{"formula": "trigonal C1 Hf4 N1 Si2", "sg": "P-3m1", "xc": "HSE12s", "calculated VBM–CBM gap [eV]": 0.00}